Computed values

| Crystal | Space group | System | Method | Remark | Theoretical band gap [eV] |
|---|---|---|---|---|---|
| InGaS2 | C2/c | (010) surface, 11.9 Å film | HSE | - | 0.80 |
| Mg2O8Sn3 | C2/m | - | WC | - | 1.98 |
| MgCd2Cl6 | C2/m | sheet, 1 layer | HSEsol | - | 5.48 |
| FNbO3Rb2 | I4mm | (100) face, 4.0 Å thick film | r²SCAN | - | 4.12 |
| CuSr2 | I4/mmm | (100) face, 9.5 Å thick film | HISS | - | 0.00 |
| CaNi4Ge6 | I-42m | (001) surface, 8.7 Å film | HSE | - | 0.00 |
| Cd3Hg2S2Te3 | R3m | - | vdW-DF2 | - | 0.00 |
| Ge5Te6 | C2/m | (110) surface, 17.5 Å film | GGA-PBEsol | doubtful: the cells may differ in a second way, such as a distortion that only some of them made, so their differences needn't come from the stated change | 0.00 |
| As3BiHf4Sc4 | I4mm | - | EV93 | - | 0.00 |
| RhSSb | P213 | (001) face, 6.0 Å thick film | GGA-PBEsol | - | 0.30 |
| Fe2PdPt | P4/mmm | (110) face, 5.7 Å thick film | HSE | - | 0.00 |
| Mg2Se3TeZn2 | Cm | - | HSE | - | 2.40 |
| CsK2AsO4 | I-42m | - | GGA-PBEsol | - | 3.60 |
| Mg2PbPd3 | C2/m | - | rev-vdW-DF2 | - | 0.00 |
| BiCa2CdSb | Cmc21 | (100) face, 4.7 Å thick film | HISS | - | 1.24 |
| In2Ti3 | - | slab cut parallel to the (10-11) plane, around 8 Å thick, {411} surface in the parent cubic setting, substitutional Cd on the outermost In sites | PBEsol+DMFT | - | 0.00 |